Computed values

WC run on Ga2Se2Te (Immm) finished: formation enthalpy = -0.3 eV atom⁻¹
MACE-MPA-0 (machine-learned potential) run on PbSi₇C₂Ge₆ (Imm2) finished: formation enthalpy = 0.3 eV atom⁻¹
PBEsol+D3(BJ) run on ZnGa2O4 (Imma) (remark: doubtful: it includes the strain energy of another functional's geometry) finished: formation enthalpy = -2.0 eV atom⁻¹
r2SCAN run on Al₂C₃N₆ (R3̄c) finished: formation enthalpy = -0.6 eV atom⁻¹
PBEsol run on potassium sodium antimonide K₂NaSb (F4̄3m) finished: formation enthalpy = -0.4 eV atom⁻¹
HSE06 run on Ba3In2O5Se (P4/mmm) finished: formation enthalpy = -2.1 eV atom⁻¹
HSE06 run on Pt2PdB (Imma) finished: formation enthalpy = -0.3 eV atom⁻¹
HSE06 run on V₃Ru intermetallic (Immm) finished: formation enthalpy = -0.4 eV atom⁻¹
r2SCAN run on Sb₂S₃ (Fdd2) (remark: doubtful: it relaxed to a cell whose proportions differ from the given one's by over 8%) finished: formation enthalpy = -0.2 eV atom⁻¹; vs expt.: Sb2S3 (Pnma): formation enthalpy -35.7 kcal/mol (291 K)
LDA run on Ta₃NbPt₄ intermetallic (Fmm2) (remark: doubtful: it includes the strain energy of another functional's geometry) finished: formation enthalpy = -0.7 eV atom⁻¹
PET-OMat-S (machine-learned potential) run on SnZn3Se4 (R3m) finished: formation enthalpy = -0.6 eV atom⁻¹
HSE06 run on scandium hafnium tantalum phosphide Sc₃HfTa₂P₆ (C2/m) finished: formation enthalpy = -1.3 eV atom⁻¹
PBEsol run on HfNb2O7 (Pa-3) finished: formation enthalpy = -2.9 eV atom⁻¹
PET-OMat-S (machine-learned potential) run on scandium indium nitride Sc₄In₃N₇ (R3m) finished: formation enthalpy = -1.0 eV atom⁻¹
PBEsol run on SrMgAg₅ intermetallic (I4̄m2) finished: formation enthalpy = -0.2 eV atom⁻¹
r2SCAN run on strontium calcium nitride SrCaN₄ (C2) finished: formation enthalpy = -0.6 eV atom⁻¹
r2SCAN run on PbSnSeTe (R-3m) finished: formation enthalpy = -0.5 eV atom⁻¹
r2SCAN run on brownmillerite-type Ca₂Al₂O₅ finished: formation enthalpy = -3.3 eV atom⁻¹; vs expt.: Ca2Al2O5 (phase not stated): formation enthalpy -704 kcal/mol (298 K)
r2SCAN run on Sc₂CuAgSn₂S₆ (Cm) finished: formation enthalpy = -1.1 eV atom⁻¹
PET-OMat-S (machine-learned potential) run on V4Fe3W (Im-3m) finished: formation enthalpy = -0.1 eV atom⁻¹
PBEsol run on VNb₂Mn₃ intermetallic (P4/mmm) finished: formation enthalpy = -0.2 eV atom⁻¹
MS-B86bl run on zirconium nickel oxide Zr₃NiO (Cmcm) finished: formation enthalpy = -1.3 eV atom⁻¹
r²SCAN+SOC run on W₂SiGe (P2/m) finished: formation enthalpy = 0.4 eV atom⁻¹
PBEsol run on Ga8P7As (F-43m) finished: formation enthalpy = -0.4 eV atom⁻¹
PBEsol+D3(BJ) run on SrLu2O4 (Fd-3m) (remark: doubtful: it includes the strain energy of another functional's geometry) finished: formation enthalpy = -3.5 eV atom⁻¹
PBEsol run on NaScSeTe (R3m) finished: formation enthalpy = -1.4 eV atom⁻¹
r²SCAN+rVV10 run on ScZn₂SbS₃O₃ (P1) finished: formation enthalpy = -1.5 eV atom⁻¹
HSE06 run on Mg2RuPtCu4 (I4/mmm) finished: formation enthalpy = -0.2 eV atom⁻¹
MS2 run on CsBeBr3 (Cmc21) (remark: doubtful: it includes the strain energy of another functional's geometry) finished: formation enthalpy = -1.5 eV atom⁻¹
PET-MAD-S 1.6 (machine-learned potential) run on rubidium cadmium yttrium chloride RbCdYCl₆ (P312) finished: formation enthalpy = -2.2 eV atom⁻¹
r2SCAN run on PbMg₄Te₃Se₂ (C2/m) finished: formation enthalpy = -1.0 eV atom⁻¹
BEEF-vdW run on lutetium bismuth oxide LuBiO₄ (C2/c) finished: formation enthalpy = -2.0 eV atom⁻¹